Simulation summary

Calculations on ZrFeSi (space group Pnma) with r²SCAN + SOC yield an orbital moments (spins along b, Zr) of -0.020 μB, an orbital moments (spins along b, Fe) of 0.072 μB, an orbital moments (spins along a, Zr) of -0.018 μB and an orbital moments (spins along a, Fe) of 0.068 μB.

With r²SCAN + SOC, we obtain for GaRhNi6 (space group C2/m) an orbital moments (spins along [4 0 −1], Rh) of 0.057 μB and an orbital moments (spins along [0.54 0 1], Rh) of 0.059 μB.

Calculations on Rh6RuFe (space group P4/mmm) with r²SCAN + SOC yield an orbital moments (spins along c, Fe) of 0.056 μB and an orbital moments (spins along a, Fe) of 0.062 μB.

Calculations on Y5Mn2C7 (space group Cmmm) with r²SCAN + SOC yield an orbital moments (spins along b, Mn) of -0.004 μB and an orbital moments (spins along c, Mn) of 0.003 μB.

With r²SCAN + SOC, we obtain for RhRuMnHf (space group F-43m) an orbital moments (spins along [1 −1 1], Mn) of 0.018 μB, an orbital moments (spins along [1 −1 1], Ru) of -0.001 μB, an orbital moments (spins along [1 −1 1], Rh) of 0.024 μB, an orbital moments (spins along [110], Hf) of -0.005 μB and an orbital moments (spins along [110], Mn) of 0.020 μB.

With r²SCAN + SOC, we obtain for PtRh2Cr (space group I-4m2) an orbital moments (spins along c, Cr) of 0.021 μB and an orbital moments (spins along a, Cr) of 0.028 μB.

Calculations on Sn3CoFe2 (space group Cmmm) with r²SCAN + SOC yield an orbital moments (spins along b, Fe) of 0.070 μB.

Calculations on CuMnSbS4 (space group Imma) with r²SCAN + SOC yield an orbital moments (spins along c, Mn) of 0.000 μB and an orbital moments (spins along a, Mn) of 0.005 μB.